Simulation summary

[RPBE] Ca2Pd7ZnP3 in I-4m2, (001) surface: E_ads(N) from RPBE = -0.25 eV
[r²SCAN] Sc₂In(AsO₄)₃ (310) in Imma: surface energy per unit area = 0.9 J m-2
[r2SCAN+rVV10] CaNiAs in I41md: D_calc = 5.12 g/cc, signed distance to the hull of all other phases (positive above) = 2 meV per atom, cohesive energy (E_coh) = 4.30 eV/atom, DOS at the Fermi level = 0.46 per eV per atom
[r²SCAN] Ti₂BiN in Cmcm: net magnetic moment μ = 0.0 Bohr magnetons per atom
[r²SCAN] ordered Hf₀.₅Zr₀.₅OS in P2₁: formation energy = -2.8 eV/atom
[a hydrogen-like model (on r2SCAN's band mass)] α-Ga2O3 in R-3c, F on O's site (remark: a hydrogen-like estimate): dopant donor ionisation energy from the conduction-band edge calculated with HSE06 = 0.02 eV, distance of the deepest charge transition level from the closer band edge, calculated with HSE06 = 0.02 eV
[r²SCAN] ZnBeTe₂ in I4̄2d: G = 33 GPa, E-modulus = 82 GPa
[HSE06] stannic oxide in P2₁/c: calculated Eg^dir = 3.23 eV; vs experiment: SnO2 (P42/mnm): band gap 3.5 eV (approximate)